Computed values

| crystal | symmetry | system | theory | cell volume per atom [Å³/atom] |
|---|---|---|---|---|
| Mn3InN | Pm-3m | - | PET-OMat-S (machine-learned potential) | 12 |
| HfZr2TiO8 | I-4 | -1% uniaxial strain along [110] | MACE-MPA-0 (machine-learned potential) | 11 |
| SnGe₃O₈ | C2/m | biaxially strained by -1% in the (001) plane | SevenNet-0 (machine-learned potential) | 10 |
| LaZnGa | P6̄m2 | - | SevenNet-0 (machine-learned potential) | 23 |